Computed values

According to hybrid DFT (HSE06), RhRuAs₂ (#26) has a net spin moment of 0.00 μB/atom. According to DFT (r2SCAN), Na3Pt4Ga7 (Immm) has a net spin moment of 0.00 μB/atom. At the r2SCAN+rVV10 level, HfScP₂ (#129) shows a net spin moment of 0.00 μB/atom. At the DFT (r2SCAN) level, Cu₄VZr (#216) shows a net spin moment of 0.73 μB/atom. At the DFT (r2SCAN) level, Al₃MgB₃O₁₀ (#2) shows a net spin moment of 0.00 μB/atom. At the hybrid DFT (HSE06) level, W₃La₂O₁₂ (#60) shows a net spin moment of 0.00 μB/atom. According to DFT (PBEsol), Pd₆Ca₂B (#225) has a net spin moment of 0.00 μB/atom. At the DFT (r2SCAN) level, Mg₂₉Ag₂GeO₃₂ (#65) shows a net spin moment of 0.00 μB/atom. At the r2SCAN+rVV10 level, WTeSe (P-6m2) shows a net spin moment of 0.00 μB/atom. According to DFT (PBEsol), Re₂MoB (#63) has a net spin moment of 0.00 μB/atom. At the DFT (r2SCAN) level, V₇TaAl₆Ga₃Zn₁₄CuN₃₂ (#1) shows a net spin moment of 0.00 μB/atom. According to DFT (r2SCAN), Sn₅Ni₃Co₂Zr₄Sc (#5) has a net spin moment of 0.00 μB/atom. At the DFT (r2SCAN) level, Pb₂Zr₃Sc₂B₈ (#164) shows a net spin moment of 0.00 μB/atom. At the DFT (r2SCAN) level, Co₃LiB₂ (#191) shows a net spin moment of 0.00 μB/atom. According to DFT (r2SCAN), Mg₂Li₄SiSe₂ (#164) has a net spin moment of 0.00 μB/atom. According to DFT (r2SCAN), huttonite (ThSiO₄) has a net spin moment of 0.00 μB/atom. According to r2SCAN+rVV10, Ta₆SeS₂ (#59) has a net spin moment of 0.00 μB/atom. According to DFT (r2SCAN), W₈Ta₃N₁₈ (#38) has a net spin moment of 0.00 μB/atom. According to DFT (r2SCAN), Sn₂InCuPt₂Ti₃ (#44) has a net spin moment of 0.00 μB/atom. According to DFT (r2SCAN), Zr₁₄Mg₆Sc₁₀Ba₂SiC₁₉ (#164) has a net spin moment of 0.00 μB/atom. According to DFT (r2SCAN), Mo₃VC₃ (#221) has a net spin moment of 0.00 μB/atom. According to r2SCAN+rVV10, Lu₂Ca₂O₅ (#166) has a net spin moment of 0.00 μB/atom. According to r2SCAN+rVV10, CsTi6InSnBi4 (R3m) has a net spin moment of 0.02 μB/atom. At the r2SCAN+rVV10 level, MgSb2O6 (P-31m) shows a net spin moment of 0.00 μB/atom. At the HSE06+D3 level, WN₁₈ (#147) shows a net spin moment of 0.00 μB/atom. According to DFT (PBEsol), Ga₄Au₂NiGe₂ (#164) has a net spin moment of 0.00 μB/atom. According to hybrid DFT (HSE06), Sn₁₀RhGe₄SbO₃₂ (#1) has a net spin moment of 0.00 μB/atom. According to DFT (r2SCAN), Ga₃Ni₅Ba (#65) has a net spin moment of 0.00 μB/atom. At the DFT (PBEsol) level, ScTi3Sn7SbO16 (C2/m) shows a net spin moment of 0.00 μB/atom. According to DFT (r2SCAN), Ta₄Ba₅O₁₄ (#38) has a net spin moment of 0.00 μB/atom. According to r2SCAN+rVV10, Mo₆Na₂Se₃S₃ (#147) has a net spin moment of 0.00 μB/atom. At the DFT (r2SCAN) level, Nb₁₄Ba₄O₂₃ (#65) shows a net spin moment of 0.00 μB/atom.